Formula, Symmetry, System, observed, Theory, Remark, Work function [eV]
Sr2Sb (strontium antimonide), "I4/mmm, no. 139", "(100) face, 9.9-Å-thick slab", -, EV93, -, 2.1
Mo4InGeC2, "P-6m2, no. 187", "(11-20) face, 6.2-Å-thick slab", -, r2SCAN, -, 4.1
ordered Hf0.5Zr0.5TaSi, "I4mm, no. 107", "(100) face, 7.6-Å-thick slab", -, r2SCAN, -, 4.1
AlB2-type TaB2, -, "(11-20) face, 7.7-Å-thick slab", TaB2 (P6/mmm): work function 4.06 eV (extrapolated to 0 K from linear high-temperature dependence), r2SCAN, -, 4.7
In2Ga4Te3S3, -, "Sb substituting for Te (next to 1 Ga and 2 In) in a sheet, x_Sb = 16.7%", -, HSE06, doubtful, 5.6
Au-Cu-Al compound Au2Cu3Al2, "C2/m, no. 12", "(001) face, 6.3-Å-thick slab", -, HSE06, -, 4.3
Pd2P (palladium phosphide), "Fm-3m, no. 225", "(111) face, 9.8-Å-thick slab", -, vdW-DF3-opt2, -, 4.7
SrMgPd, Pnma, "(100) surface, 11.3 Å film", -, optB88-vdW, -, 3.9
RuIr2Cu2Al4, I-4m2, "(100) surface, 8.1 Å film", -, r2SCAN, -, 4.0
ordered PbS0.2Te0.8, "C2/m, no. 12", "(010) face, 6.7-Å-thick slab", -, PBEsol, -, 4.4
Sc-Pt-Zn compound ScPt2Zn, "I-4m2, no. 119", "(100) face, 3.8-Å-thick slab", -, LDA, doubtful, 3.9
Zr2Ru3PdSi3 (zirconium ruthenium palladium silicide), "Amm2, no. 38", "(010) face, 5.4-Å-thick slab", -, PBEsol, -, 3.9